At the DFT (r2SCAN) level, TbGa3 (space group P63/mmc) (remark: metallic, and in good metals electrons carry most of the heat) shows an electronic thermal conductivity by Wiedemann Franz at 300 K of 37 W/(m K), a bulk over shear modulus of 1.64, a longitudinal sound speed of 4.24 km/s, a transverse sound speed of 2.46 km/s, a mean sound speed of 2.73 km/s, a Debye temperature of 304 K and a minimum lattice thermal conductivity of 0.71 W/(m K).
At the r2SCAN+rVV10 level, Ba3VBS7 (space group Pnma) shows an electron density of states mass of 4.5 m_e, an effective density of conduction states at 300 K of 2.4e+20 per cm³, a distance to the next conduction band of 0.00 eV, a hole mass of 1.3 m_e, a hole density of states mass of 3.3 m_e and an effective density of valence states at 300 K of 1.5e+20 per cm³.
At the r2SCAN+rVV10 level, tin-119 Mössbauer spectra of BaSnAs (space group P4/nmm) shows an isomer shift against CaSnO3 or SnO2 (Sn) of 2.47 mm/s, a quadrupole splitting (Sn) of 1.90 mm/s, a field gradient Vzz (Sn) of -22.9 ×10²¹ V/m² and a field gradient's asymmetry (Sn) of 0.00.
At the r2SCAN+rVV10 level, Tl2AgSbSe4 (space group C2) shows a formation energy of -0.27 eV/atom.